First-principles data

| Crystal | Space group | Case | Theory | Remark | Ionization energy [eV] | measured |
|---|---|---|---|---|---|---|
| (100)-oriented CdKSb surface | P4/nmm | film 9.6 angstroms in thickness | PBEsol | - | 3.21 | - |
| indium oxide chloride | Pmmn | isolated sheet, 1 monolayer | r2SCAN+rVV10 | - | 8.02 | - |
| Li3Sb | Fm-3m | (110) surface, 4.6 Å film | PBE | - | 3.42 | Li3Sb (α, Na3As type, P63/mmc): ionisation energy = 3.9 eV (photoemissive threshold) |
| ordered InSe₀.₅S₀.₅ | P3m1 | isolated sheet, 3L | LDA | doubtful | 6.00 | - |
| indium(II) sulfide | P6₃/mmc | isolated sheet, 3L | vdW-DF-C09 | - | 5.94 | - |
| Bi₂Sb₂SeTe₅ | Pm | isolated sheet, 2L | rev-vdW-DF2 | doubtful | 4.98 | - |
| scacchite (manganese dichloride) | R3̄m | isolated sheet, 3L | rev-vdW-DF2 | not the ground state | 6.41 | - |
| ZnSiO3 | C2/m | (100) surface, 17.8 Å film | PBE | - | 6.27 | - |
| (010)-oriented Mg₃Pb₂Se₆Sn surface | C2/m | film 12.4 angstroms in thickness | PBEsol | - | 4.29 | - |
| manganese disulphide | P1̄ | isolated sheet, 1 monolayer | r2SCAN | - | 6.11 | - |
| BrMoTe₄ | - | isolated sheet | LDA | - | 5.22 | - |
| SiGe | Pmna | (100) surface, 4.0 Å film, hydrogen-capped | PBE | - | 5.04 | - |